Computed values

rev-vdW-DF2 run on CNH adsorbed on the Ni/Si termination of NiSi(111) (remark: this method missed its lab check) finished: formation energy taking CH4(g), NH3(g) and H2(g) as reference states = 1.71 eV
optB88-vdW//rev-vdW-DF2 run on SiN on Al-terminated γ-TiAl(110) (remark: the same calculation in rev-vdW-DF2 missed its lab check) finished: formation energy taking NH3(g), SiH4(g) and H2(g) as reference states = -1.41 eV
RPBE//rev-vdW-DF2 run on CHCHCC adsorbed on Mo(321) (remark: the same calculation in rev-vdW-DF2 missed its lab check) finished: formation energy w.r.t. CH4(g) + H2(g) = 4.32 eV
r2SCAN+rVV10//rev-vdW-DF2 run on HCOO adsorbed on Ru(0001) precovered with 11.8 O per nm², 1.02 nm² cell (remark: the same calculation in rev-vdW-DF2 missed its lab check on clean surfaces) finished: formation energy taking H2O(g), CH4(g) and H2(g) as reference states = 1.78 eV, ΔE_ads relative to the clean surface (positive = weaker adsorption) = 1.05 eV
rev-vdW-DF2 run on MoCp adsorbed on Si-terminated Mo3Si(110) (remark: this method missed its lab check) finished: E_form (ref. Mo(s), CH4(g), H2(g)) = 4.22 eV
rev-vdW-DF2 run on atomic O adsorbed on Rh(111) precovered with 4.0 CHC per nm², 1.01 nm² cell (remark: this method missed its lab check on clean surfaces; the surface itself rearranges) finished: formation energy w.r.t. H2O(g) + H2(g) = 0.49 eV, ΔE_ads relative to the clean surface (positive = weaker adsorption) = 0.28 eV
HISS run on nitrogen substituting for oxygen in amorphous gallium zinc oxide with Ga:Zn = 1:5, O site whose first shell was Zn at 1.90, 1.95, 1.99 and 2.06 Å, electron chemical potential at the CBM, atomic chemical potentials set by ½N2 and ½O2 (remark: a learned potential made the glass; not checked against measurements, and a related check on crystals missed; one site in one model) finished: formation energy in charge state +1 = 6.70 eV, formation energy in charge state -1 = 3.36 eV
r2SCAN+rVV10//rev-vdW-DF2 run on atomic N adsorbate/Ti5Si3(0001) (mixed Si/Ti termination) (remark: the same calculation in rev-vdW-DF2 missed its lab check; run without spin, with rev-vdW-DF2's change with spin added; the program warned about an electronic state) finished: formation energy w.r.t. NH3(g) + H2(g) = -1.94 eV
HSE06 (relaxed in HSE06) run on chlorine substituting for oxygen in amorphous gallium zinc oxide with Ga:Zn = 1:2, O site originally coordinated by Ga (1.89 Å) and three Zn (1.96, 2.01, 2.02 Å), EF at the CBM, referenced to ½Cl2 and ½O2 (remark: a learned potential made the glass; not checked against measurements; one site in one model) finished: formation energy in charge state +1 = 1.75 eV
r2SCAN+rVV10//rev-vdW-DF2 run on cyclo-C(CCH)CCCHCH adsorption structure on Ir(211) (remark: the same calculation in rev-vdW-DF2 missed its lab check) finished: formation energy w.r.t. CH4(g) + H2(g) = 8.38 eV
RPBE//rev-vdW-DF2 run on SiCl2N(C(CH3)(NCH(CH3)2))(CH(CH3)2) adsorbed on the (100) surface of CoSi terminated by both Co and Si (remark: the same calculation in rev-vdW-DF2 missed its lab check) finished: ΔEf (references: CH4(g), NH3(g), SiH4(g), HCl(g), H2(g)) = 6.78 eV
r2SCAN+rVV10//rev-vdW-DF2 run on SiN(CH3)2* on TiSi2(131) (C54 phase, Si/Ti termination, cell with a < b < c) (remark: the same calculation in rev-vdW-DF2 missed its lab check) finished: formation energy relative to CH4(g), NH3(g), SiH4(g) and H2(g) = -0.01 eV